LDA+SOC run on SnSSe (C2/m), sheet, 1 layer finished: ionization potential (IP) = 6.32 eV
AM05 run on Hf3C2N (No. 71), (010) face, 9.1 Å slab finished: electronic density of states near the Fermi level (within about 0.2 eV) = 0.151 states/eV per atom
r²SCAN+SOC run on Zr3WTiC5 (No. 160), neutral W-on-Zr antisite (site 2 of 3), 30-atom supercell, referenced to the pure elements (remark: doubtful: it includes the strain energy of another functional's geometry) finished: defect formation enthalpy ΔH_f = 1.80 eV
DFT-r2SCAN run on ordered Sn0.25Si0.25Ge0.5 (No. 156), Bi replacing Sn (site 3 of 3), 1 of 9 replaced finished: calculated energy gap between occupied and unoccupied states = 0.000 eV
r²SCAN+rVV10 run on BN (No. 187), two-dimensional structure, 1 layer thick finished: hole conductivity effective mass (directional harmonic mean) = 0.653 m_0
DFT-PBE run on seifertite (SiO2), neutral vacant O site, supercell of 24 atoms, under silicon-rich conditions finished: defect formation enthalpy ΔH_f = 2.36 eV
WC run on LiNbO3-type LiTaO3, (11-20) face, 7.8 Å slab (remark: doubtful: it includes the strain energy of another functional's geometry) finished: γ_surf = 1.53 J/m2
DFT (LDA) run on Ti4S4TeSe3, sheet (remark: doubtful) finished: electron affinity = 5.74 eV
MACE-MPA-0 (machine-learned potential) run on InGaAl2O6 (No. 146) finished: modulus of rigidity (Hill average) = 98.40 GPa, aggregate Young's modulus Y (VRH) = 252.1 GPa, elastic constant C11 = 364.6 GPa, elastic constant C12 = 155.0 GPa, elastic constant C13 = 102.9 GPa, elastic constant C33 = 297.5 GPa
PET-OMat-S (machine-learned potential) run on Ta2NbV3N6 (No. 174) finished: mean atomic volume = 10.6 Å^3/atom
PET-OMat-S (machine-learned potential) run on HfCoGa (No. 189) finished: heat of formation = -0.55 eV/atom
DFT-PBEsol run on InBAsP (Pmn21), (100) surface, 5.5 Å film finished: γ_surf = 0.76 J/m2
DFT (LDA) run on ordered GaTe0.5Se0.5 (No. 160), two-dimensional structure, 2 monolayers finished: energy of cleavage = 0.17 J/m2
DFT-r2SCAN run on ZrSnS4 (No. 74), (110) face, 7.6 Å slab finished: calculated band gap = 1.23 eV
PET-OMat-S+D3(BJ) (machine-learned potential) run on WMoSSe3 (No. 156), neutral S-on-Mo antisite, 24-atom supercell, referenced to the pure elements finished: defect formation enthalpy ΔH_f = 5.29 eV
DFT (LDA) run on WMoSe2Te2 (No. 156), Cl replacing Se (next to 3 Mo), 1 of 8 replaced (remark: doubtful: it includes the strain energy of another functional's geometry) finished: substitution energy E_sub = 0.38 eV
DFT-PBE run on ordered Sn0.5Ge0.5 (No. 164), (10-10) face, slab thickness 11.1 Å, H-passivated (remark: doubtful) finished: electronic density of states near the Fermi level (within about 0.2 eV) = 0.049 states/eV per atom
DFT-PBEsol run on SnGeSi4 (No. 8) (remark: doubtful: the gap is so narrow that the bands may be inverted) finished: hole conductivity effective mass (directional harmonic mean) = 0.158 m_0
DFT-r2SCAN run on YB6 (No. 221), neutral Y self-interstitial, 28-atom supercell finished: largest host-atom relaxation distance = 1.160 angstrom
DFT-PBEsol run on Ge2SiC (P3m1), (11-20) surface, 3.5 Å film finished: ionization potential (IP) = 4.83 eV
rev-vdW-DF2 run on Sn4S3Se (Pm), sheet, 2 layers finished: mean NN distance = 2.661 angstrom, z_max − z_min of the atomic positions = 19.89 angstrom, average interlayer spacing = 11.38 angstrom
r²SCAN+D3(BJ) run on BiSbSe2Te (R3m), sheet, 1 layer (remark: doubtful) finished: ionization potential (IP) = 5.25 eV
GFN1-xTB (tight binding) run on NbSi3C4 (P3m1), neutral Si vacancy (site 3 of 3), 32-atom cell finished: electronic density of states near the Fermi level (within about 0.4 eV) = 0.606 states/eV per atom
PBE+D3(BJ) run on Ta3NbS7Se (No. 156), neutral vacant S site (site 7 of 7), 36-atom supercell (remark: doubtful) finished: electronic density of states near the Fermi level (within about 0.4 eV) = 0.587 states/eV per atom
DFT-PBEsol run on LaAuSn (P63mc), Li substituting for Au, under +1.2% of biaxial strain in the (0001) plane, 25% Li finished: electronic density of states near the Fermi level (within about 0.4 eV) = 0.231 states/eV per atom
PBE+D4 run on zinc-blende GaP (F-43m), (110) surface, 15.4 Å film finished: ionization potential (IP) = 5.28 eV [experiment: ionisation energy = 5.98 eV (single crystal, (110) face, 1x1 surface)]
DFT-PBE run on MgCd2ZnS2O2 (No. 38) finished: calculated density = 4.352 g/cm3, mean NN distance = 2.145 angstrom, lattice parameter a = 3.811 angstrom, unit-cell parameter b = 8.786 angstrom, c-axis lattice parameter = 9.359 angstrom, average distance between O and its 2 nearest neighbours = 2.007 angstrom
PET-OMat-S (machine-learned potential) run on WMo2C3 (No. 187), neutral vacant Mo site, 24-atom supercell, referenced to the pure elements finished: defect formation enthalpy ΔH_f = 5.96 eV
HSE06@PBE run on B1 ZnO, (001) face, 6.5 Å slab finished: ionization potential (IP) = 6.55 eV [experiment: ZnO (P63mc): ionisation energy = 7.82 eV (photoemission threshold)]
DFT (LDA) run on Hf2ZrAl (No. 25) finished: electronic density of states near the Fermi level (within about 0.4 eV) = 0.932 states/eV per atom
revPBE+SOC run on nickeline (NiAs), (11-20) face, 7.3 Å slab finished: electronic density of states near the Fermi level (within about 0.4 eV) = 0.630 states/eV per atom
DFT-r2SCAN run on anti-bixbyite Be3P2, Al replacing Be, 1 of 24 replaced finished: lattice parameter a = 10.25 angstrom, average distance from the dopant site to its 4 nearest neighbors = 2.326 angstrom, change in average atomic volume = 1.756 %